DFT results

Al8SbAs7 (space group F-43m), Sn on Sb's site, an ordered alloy; DD-RSH-CAM; nearest-neighbour distance dNN of Sn (neighbour: Al), charge +1 2.59 Å; off-center displacement of Sn (charge state +1) 0.09 Å; nearest-neighbour distance dNN of Sn (neighbour: Al), charge 0 2.57 Å; off-center displacement of Sn (charge state 0) 0.08 Å; nearest-neighbour distance dNN of Sn (neighbour: Al), charge -1 2.55 Å; off-center displacement of Sn (charge state -1) 0.01 Å